Calculated properties

Crystal; Symmetry; Functional; Result
Al2Ir2Mn2TaTi; No. 115; DFT-r2SCAN; site-resolved magnetic moment (Ta) -0.09 Bohr magnetons
FeScP; No. 189; DFT-r2SCAN; site-resolved magnetic moment (Sc) -0.09 Bohr magnetons
FrMoS2O8; No. 147; r2SCAN+U; site-resolved magnetic moment (Mo) 1.81 Bohr magnetons
CuTi4Ge3; No. 140; DFT-r2SCAN; site-resolved magnetic moment (Ti) 0.35 Bohr magnetons
CuMnFeO4; P4122; r2SCAN+U; "site-resolved magnetic moment (Cu) 0.18 Bohr magnetons; site-resolved magnetic moment (Mn) -2.81 Bohr magnetons; site-resolved magnetic moment (Fe) 3.96 Bohr magnetons"
AlCu2Y5; No. 140; DFT-r2SCAN; site-resolved magnetic moment (Al) 0.05 Bohr magnetons
FeCoCuF6; No. 102; r2SCAN+U; "site-resolved magnetic moment (Cu) 0.69 Bohr magnetons; site-resolved magnetic moment (Co) -2.60 Bohr magnetons; site-resolved magnetic moment (Fe) 3.55 Bohr magnetons"
Ir2MgCa2; No. 15; DFT-r2SCAN; site-resolved magnetic moment (Ir) 0.23 Bohr magnetons